DFT results

* Hf3Ir2PdAl3 (P-62m): r²SCAN colour CIELAB (L*) 77, colour CIELAB (a*) 3, colour CIELAB (b*) -1, colour CIELAB (C*) 3
* La6RhIr2Pd (R3): r²SCAN field gradient Vzz (Rh) -4.91 ×10²¹ V/m², field gradient's asymmetry (Rh) 0.00, field gradient Vzz (Pd) -5.95 ×10²¹ V/m², field gradient's asymmetry (Pd) 0.00, quadrupole coupling size (Pd) 95.0 MHz, highest NQR line (Pd) 28.5 MHz